DFT results

chalcopyrite cadmium germanium phosphide, biaxial ε∥ = +3%, (001) plane by M06-SX → calculated E_gap 1.55 eV; vs measured: unstrained CdGeP2 (chalcopyrite, I-42d): band gap 1.8 eV (298 K)
CoIrNi4Zn2C2 [I4/mmm, #139] by r2SCAN → K0 229 GPa
Cd3ZnS3Te [P3m1, #156], pressure: 4 GPa by r2SCAN → mean atomic volume 24.6 Å³/atom
MgCd6ZnS8 [P-42m] by evGW0@r²SCAN → calculated minimum vertical band gap 2.657 eV
SnTeS4 [P-1, #2], ordered P-1 structure with 50% unlike-atom pairs by r²SCAN+D3(BJ) → calculated E_gap 1.10 eV
magnesium acetylide [P4_2/mnm, #136], +1.5% biaxial strain parallel to (110), zero out-of-plane strain by rSCAN → average electron effective mass 0.44 mₑ
MgCu2SiSSe3 [Cm, #8], biaxial ε∥ = -0.8%, (001) plane by WC → average electron effective mass 0.16 mₑ
Co3Pt2PdNi2 [Pmmm] by EAM (force field) → lowest optical-branch frequency at the BZ center (negative for an imaginary mode) 90.25 cm^-1